Calculated properties

r²SCAN gives trigonal HgPd2S3 [P-3m1, trigonal] a magnetic moment per atom of 0.00 μB/atom. HSE06 gives monoclinic EuSi(PO4)2 [C2/m, monoclinic] a magnetic moment per atom of 0.58 μB/atom. r2SCAN+D3 predicts that (H3P2O2Cl3)(HCl)2 [P1] has a magnetic moment per atom of 0.00 μB/atom. r²SCAN gives orthorhombic CoPS [Pca21, orthorhombic] a magnetic moment per atom of 0.00 μB/atom. PBE+D3 predicts that triclinic S2O7I3Cl3 [P1, triclinic] has a magnetic moment per atom of 0.00 μB/atom. HSEsol predicts that tetragonal FrKAu2Cl6 [I-4m2, tetragonal] has a magnetic moment per atom of 0.00 μB/atom. r²SCAN gives Na6Si2O7 [C2] a magnetic moment per atom of 0.00 μB/atom. r²SCAN predicts that La2Pt [Pnma] has a magnetic moment per atom of 0.00 μB/atom. r²SCAN predicts that ZrTaN2 [P63/mmc] has a magnetic moment per atom of 0.00 μB/atom. r2SCAN+rVV10 gives Tl2HgSb2Te5 [P3m1] a magnetic moment per atom of 0.00 μB/atom. r2SCAN+U predicts that monoclinic CuCoF6 [P2/c, monoclinic] has a magnetic moment per atom of 0.00 μB/atom. r²SCAN gives rhombohedral Pd2Be5B [R3m, rhombohedral] a magnetic moment per atom of 0.00 μB/atom.